DFT results

formula	space group	system	functional	mean atomic volume [Å³/atom]
PdAu4Cu3Sn4	C2/m	+1.6% uniaxial strain along [010]	PET-OMAD-S (machine-learned potential)	18